Calculated properties

formula & case & method & remark & E_B(In 3d) − ⟨E_B(In 3d, defect-free film)⟩ [eV] \\
\hline
reduced-density amorphous InGaZnO4 (ρ = 5.24 g cm⁻³) & In atom (neighbours O at 2.08, 2.08, 2.15, 2.21 and 2.31 Å; nearest metal In at 3.00 Å), defect-free, quenched sample 6 & LAK ΔSCF on r²SCAN geometries & not checked against measurements; a learned potential made the glass & 0.11 \\